Computed values

orthorhombic AuAg8In2Sb in Amm2, (001) in-plane biaxial strain of -1.6%; PBEsol; V/N 18.1 Å3/atom
monoclinic CoMnV2O7 in C2, +3% strain along the [010] axis, no transverse cell relaxation; MACE-MPA-0 (machine-learned potential); energy difference ΔE with respect to the unstrained lattice 4.928 meV/atom; uniaxial stress (tension positive) 4.043 GPa
SrRuO3 in Cmcm; PBEsol; density of electronic states g(E) within roughly 0.2 eV on either side of the Fermi level 0.633 states/eV per atom
trigonal B2NP in P3m1; SevenNet-l3i5 (machine-learned potential) (remark: doubtful: it relaxed to a cell whose proportions differ from the given one's by over 8%; without LO-TO splitting); ω_max(Γ) 1040 cm-1
monoclinic Ga2O3, (100) in-plane biaxial strain of +2%; PBEsol; energy difference ΔE with respect to the unstrained lattice 5.818 meV/atom; average in-plane stress (tensile positive) 4.492 GPa
trigonal AuIn in P3m1, -3% biaxial strain in (0001), no Poisson relaxation; PBE+D3; density of electronic states g(E) within roughly 0.4 eV on either side of the Fermi level 0.330 states/eV per atom
Mn2ZrTiO6 in R3, +1.2% biaxial strain in the (0001) plane; RPBE (remark: not the ground state); net magnetic moment μ 1.00 Bohr magnetons per atom
orthorhombic tridymite (SiO2) in C2221, ε_[010] = +2%, uniaxial; PBE+D3; conduction-band effective mass 0.56 m_e [observed: SiO2 (amorphous): electron mass 0.5 m_e (film, tunnelling effective mass, thermally grown thin oxide, Fowler-Nordheim tunnelling)]
GeSe, sheet, -1% in-plane uniaxial strain perpendicular to the shortest lattice vector; PBEsol; in-plane transverse strain 0.432 %
AlP, sheet; PBE; mean NN distance 2.274 Å; z_max − z_min of the atomic positions 0.000 Å; a-axis length 3.938 Å; average distance from the Al site to its 3 nearest neighbors 2.274 Å
layered LiCoO2 in R-3m, +4.5% uniaxial strain along [0001], other dimensions held; PBEsol (remark: doubtful); static dielectric constant κ 19.1
monoclinic GeSnO4 in P21/c, (001) in-plane biaxial strain of +0.8%; rigid-ion Morse (force field) (remark: without LO-TO splitting); ω_max(Γ) 899 cm-1